First-principles data

* Ba2NiCoO6 (P-3m1, no. 164): DFT-r2SCAN largest atomic moment 0.77 μB, magnetisation 0.00 T
* WOs8Pd (Amm2, no. 38): DFT-r2SCAN volume 14 Å³/atom
* C3O3N3Cl3 (P-62m): r²SCAN+D4 volume 19 Å³/atom
* Ba2SrHf2O7 (I4/mmm, no. 139): PBE0 net magnetic moment 0.0 μB/atom